| compound | symmetry | method | result |
|---|---|---|---|
| tetragonal In4ZnMgGe2N8 | P-4, no. 81 | r²SCANh | calculated band-gap energy 1.62 eV |
| monoclinic Al2Mg3N4 | C2/c, no. 15 | HSE06 | calculated smallest direct band-gap energy Eg,dir 4.13 eV |